Calculated properties

Compound	Space group	Case	Functional	Result
InSiS3	-	neutral Si-on-In antisite defect in a sheet, 30-site supercell	DFT-HSE06	computed widest gap near the Fermi level 1.503 eV; computed gap between filled and empty levels 0.634 eV; net spin moment of the cell 1 μB; largest spin moment on one atom 0.260 μB
Nb5Ir4Pd	P4/mmm	(101) surface, 5.6 Å film	DFT-r2SCAN	surface energy 2.84 J/m²